Within r²SCAN+U, KNi2AlO6 in P-31m is found to have a total magnetic moment per atom of 0.00 μB per atom.
trigonal TmPt9Sn2 in P-3m1 was studied in DFT (r2SCAN) (remark: 4f moments left out), where its total magnetic moment per atom equals 0.00 μB per atom.
Within r²SCAN+rVV10, Ba11Hf5S23 in P-1 is found to have a total magnetic moment per atom of 0.00 μB per atom.
orthorhombic Li3Mn2N2 in Pmma was studied in DFT (r2SCAN), where its total magnetic moment per atom equals 0.00 μB per atom.
Within DFT (r2SCAN), orthorhombic CaIr2Si in Cmcm is found to have a total magnetic moment per atom of 0.00 μB per atom.
Within DFT (r2SCAN), orthorhombic MnAuHg in Amm2 is found to have a total magnetic moment per atom of 0.01 μB per atom.
CsPt5PbTe2 in Cmmm was studied in DFT (r2SCAN), where its total magnetic moment per atom equals 0.00 μB per atom.
Within DFT (r2SCAN), Ti3Ta2V4C6 in C2/m is found to have a total magnetic moment per atom of 0.00 μB per atom.
hexagonal Hf7Ti2Ge2N8 in P-6m2 was studied in DFT (r2SCAN), where its total magnetic moment per atom equals 0.00 μB per atom.
triclinic Y4Pt9Al24 in P-1 was studied in DFT (r2SCAN), where its total magnetic moment per atom equals 0.00 μB per atom.
Within DFT (r2SCAN), cubic BaMgSiO4 in P213 is found to have a total magnetic moment per atom of 0.00 μB per atom.
monoclinic Li2Ca6Mg3ZrS12 in C2/m was studied in DFT (r2SCAN), where its total magnetic moment per atom equals 0.00 μB per atom.
Within hybrid DFT (HSE06), Cs2NaLaH6 in Fm-3m is found to have a total magnetic moment per atom of 0.00 μB per atom.
monoclinic BaAgCuGeS4 in C2 was studied in DFT (r2SCAN), where its total magnetic moment per atom equals 0.00 μB per atom.
Within HSEsol, Cs3Be2AsS2 in C2/m is found to have a total magnetic moment per atom of 0.00 μB per atom.
Within hybrid DFT (HSE06), trigonal RbKCu2Se2 in P-3m1 is found to have a total magnetic moment per atom of 0.00 μB per atom.
Within DFT (r2SCAN), cubic CaYPd6 in Fm-3m is found to have a total magnetic moment per atom of 0.00 μB per atom.
Within PBE0, KAc2O2N in P-3m1 is found to have a total magnetic moment per atom of 0.00 μB per atom.
Within DFT (r2SCAN), orthorhombic FeCoB8 in Pmn21 is found to have a total magnetic moment per atom of 0.15 μB per atom.
rhombohedral PaCo4Sn in R3m was studied in DFT (r2SCAN), where its total magnetic moment per atom equals 0.83 μB per atom.
Within r²SCAN+rVV10, hexagonal YSi2 is found to have a total magnetic moment per atom of 0.00 μB per atom.
monoclinic PbHfO4 in P2/c was studied in DFT (r2SCAN), where its total magnetic moment per atom equals 0.00 μB per atom.
trigonal W2C in P-31m was studied in DFT (r2SCAN), where its total magnetic moment per atom equals 0.00 μB per atom.
Within r²SCAN+rVV10, rhombohedral MgSc6In7Te14 in R-3 is found to have a total magnetic moment per atom of 0.00 μB per atom.